{"formula": "monoclinic ZrO2", "sg": "P21/c", "case": "Zr vacancy, in its lowest form at each charge", "xc": "DD-r2SCAN", "remark": "not checked against measurements", "lowest principal value of the elastic dipole (positive if it expands the crystal) (charge -4, Fermi level at the valence band top) [eV]": 2.5, "middle principal value of the elastic dipole (positive if it expands the crystal) (charge -4, Fermi level at the valence band top) [eV]": 9.0, "highest principal value of the elastic dipole (positive if it expands the crystal) (charge -4, Fermi level at the valence band top) [eV]": 22.6}
{"formula": "sapphire (Al2O3)", "case": "interstitial Pd, in the lowest form on its migration path", "xc": "r²SCAN", "remark": "not checked against measurements", "lowest principal value of the elastic dipole (positive if it expands the crystal) (charge 0) [eV]": 24.6, "middle principal value of the elastic dipole (positive if it expands the crystal) (charge 0) [eV]": 30.3, "highest principal value of the elastic dipole (positive if it expands the crystal) (charge 0) [eV]": 35.3}
{"formula": "monoclinic HfO2", "case": "defect pair of interstitial H and a Ti substitutional on Hf, in its lowest form at each charge", "xc": "HSE06", "remark": "the pair may not be bound; the supercell may bias an open shell's anisotropy; not checked against measurements", "lowest principal value of the elastic dipole (positive if it expands the crystal) (charge -2, Fermi level at the valence band top) [eV]": -5.1, "middle principal value of the elastic dipole (positive if it expands the crystal) (charge -2, Fermi level at the valence band top) [eV]": 0.0, "highest principal value of the elastic dipole (positive if it expands the crystal) (charge -2, Fermi level at the valence band top) [eV]": 9.1}
{"formula": "3C-SiC", "sg": "F-43m", "case": "defect pair of interstitial H and a N substitutional on C, in its lowest form at each charge", "xc": "DD-r2SCAN", "remark": "the pair may not be bound; not checked against measurements", "lowest principal value of the elastic dipole (positive if it expands the crystal) (charge +2, Fermi level at the valence band top) [eV]": -4.7, "middle principal value of the elastic dipole (positive if it expands the crystal) (charge +2, Fermi level at the valence band top) [eV]": 0.1, "highest principal value of the elastic dipole (positive if it expands the crystal) (charge +2, Fermi level at the valence band top) [eV]": 2.2}